DFT results

[AsO(OH)2]⁻(aq), trigonal pyramidal, S = 0
functional: B3LYP-D4/C-PCM with 12 explicit outer waters
mean As=O distance: 1.729 angstrom
mean bond length ⟨As–OH⟩: 1.858 angstrom
average number of solute–outer water hydrogen bonds with the solute as donor: 2
average number of H-bonds accepted from outer-shell waters: 6.3